Calculated properties

Within time-dependent LDA, AlSiCN in R3m is found to have an energy loss at the strongest EEL peak by time-dependent density functional theory of 21.6 eV.

MoTc3Al2B4 in Pmm2 was studied in time-dependent LDA, where its energy loss at the strongest EEL peak by time-dependent density functional theory equals 23.9 eV.

TaWRh$_2$Si$_2$ in P2$_1$/m was studied in time-dependent LDA, where its energy loss at the strongest EEL peak by time-dependent density functional theory equals 23.6 eV.

HfMo8Ga in R-3m was studied in time-dependent LDA, where its energy loss at the strongest EEL peak by time-dependent density functional theory equals 23.4 eV.